an unsupported (101) nanosheet comprising 6 cationic layers of t-Hf0.5Zr0.5O2 (P42/nmc) (indexed on a 3.6 × 3.6 × 5.2 Å cell, Hf and Zr in alternate planes, bare, doped with 1 Si for Hf per 45 Å² cell, dopants in the second cation layer) was studied in PBEsol on r2SCAN+rVV10 geometries (remark: not checked against measurements), where its ΔE_sol (reactant α-cristobalite, product m-HfO2) equals 0.606 eV per Si and its ΔE_vac(doped) − ΔE_vac(undoped) with ΔE_vac taken as dopant-side face minus far face equals 0.16 eV.

a Pca2_1 HfO2 (100) slab in vacuum (6 cation layers) (polar axis c, 1×2 cell, bare, doped with 1 Si for Hf per 51 Å² cell, dopants in the middle layers) was studied in PBEsol on r2SCAN+rVV10 geometries (remark: not checked against measurements; includes the doped film's leaving its phase), where its ΔE_sol (reactant α-cristobalite, product m-HfO2) equals 0.387 eV per Si and its absolute difference in vacuum-level step between the doped and undoped films equals 0.08 eV.

a Pca2_1 ZrO2 (001) slab in vacuum (6 cation layers) (polar axis c, 1×2 cell, with 2 × (OH⁻ added on the positive face and H⁺ added on the negative face), doped with 1 Si for Zr per 53 Å² cell, dopants in the middle layers) was studied in LDA on r2SCAN+rVV10 geometries (remark: not checked against measurements), where its ΔE_sol (reactant α-cristobalite, product m-ZrO2) equals 1.130 eV per Si.